Simulation summary

- SiI3N(C(CH3)(NCH(CH3)2))(CH(CH3)2) adsorbed on Ni-terminated δ-Ni2Si(100) (axes b < a < c): rev-vdW-DF2 (remark: this method missed its lab check; a lower, chelated state may have been missed) E_ads (negative if bound) -1.94 eV, formation energy against CH4(g), NH3(g), SiH4(g), HI(g) and H2(g) 2.14 eV
- C2H2/TaSi2(10-12) (Si-terminated): r²SCAN+rVV10//rev-vdW-DF2 (remark: the same calculation in rev-vdW-DF2 missed its lab check) E_ads (negative if bound) -2.85 eV, formation energy (reference species: CH4(g), H2(g)) 2.06 eV
- SiCl4 adsorbed on a clean 4H-SiC (11-20) slab, molecularly adsorbed at 0.93 per nm²: RPBE-D3//r²SCAN+rVV10 (remark: the same calculation in r2SCAN+rVV10 missed its lab check; at best metastable, as a reacted form is lower in r2SCAN+rVV10) adsorption energy E_ads (negative = exothermic) -0.55 eV
- MgCp2 adsorbed on Si(100)-(2×1), with one Cl on each dimer atom, molecularly adsorbed at 0.85 per nm²: HSE06-D3//r²SCAN+rVV10 (remark: not checked against measurements) adsorption energy E_ads (negative = exothermic) -0.51 eV
- O2 adsorbed on Al-terminated RuAl(100): optB88-vdW//rev-vdW-DF2 (remark: the same calculation in rev-vdW-DF2 missed its lab check) E_ads (negative if bound) -3.60 eV, formation energy (reference species: H2O(g), H2(g)) 1.16 eV
- TiI4 on hydroxylated anatase TiO2(001) with 4.7 terminal OH per nm², molecularly adsorbed at 0.78 per nm²: rev-vdW-DF2//r²SCAN+rVV10 (remark: not checked against measurements; the real surface's reconstruction is left out) adsorption energy E_ads (negative = exothermic) -0.51 eV
- H2O adsorbed on α-cristobalite SiO2(101) with 4.9 Si-CH3 per nm², coverage 0.61 per nm², intact: rev-vdW-DF2//r²SCAN+rVV10 (remark: not checked against measurements) adsorption energy E_ads (negative = exothermic) -0.31 eV
- MeOH adsorbed on hydroxylated monoclinic HfO2(001), with 7.6 bridging OH per nm², molecularly adsorbed at 0.95 per nm²: r²SCAN+rVV10 (remark: not checked against measurements) adsorption energy E_ads (negative = exothermic) -1.15 eV
- C6H6 on the γ-TiAl(110) surface terminated by Al: r²SCAN+rVV10//rev-vdW-DF2 (remark: the same calculation in rev-vdW-DF2 missed its lab check; the slab's lower magnetic state isn't used) E_ads (negative if bound) -0.50 eV, formation energy (reference species: CH4(g), H2(g)) 6.77 eV
- Al(CH3)2F* on Rh(211): rev-vdW-DF2 (remark: this method missed its lab check; some starts fell apart, so it may be short-lived) E_ads (negative if bound) -2.34 eV, formation energy ΔEf with respect to solid aluminum and gaseous CH4, HF and H2 -2.44 eV
- BH3* on Ru(10-15): RPBE//rev-vdW-DF2 (remark: the same calculation in rev-vdW-DF2 missed its lab check) E_ads (negative if bound) -2.26 eV
- W(CO)6 adsorbed on hydroxylated α-Al2O3(0001), with 15.3 bridging OH per nm², coverage 0.73 per nm², intact: ωB97M-V//r²SCAN+rVV10 (remark: not checked against measurements) adsorption energy E_ads (negative = exothermic) -0.48 eV